## barium vanadium tin fluoride BaVSn₂F₈ [#2]
PBEsol+DMFT results
max. long-lived d moment (PM state): 2.970 μ_B
largest equal-time local magnetic moment of any d shell: 3.005 μ_B

## β-Ge₂Mo, Sb_Ge, on 1 of 18 sublattice sites
r²SCAN results
average DOS within approximately ±0.4 eV of the Fermi level: 0.219 states/eV per atom

## VNi₂Zn intermetallic [#123], (1 1 0)-oriented surface, slab thickness = 5.4 Å
HISS results
remark: doubtful: it includes the strain energy of another functional's geometry
specific surface energy: 2.22 J m-2

## iridium copper oxide IrCuO₄ [#109], neutral Cu_Ir, 24-atom supercell
GGA-PBEsol results
average DOS within approximately ±0.4 eV of the Fermi level: 0.692 states/eV per atom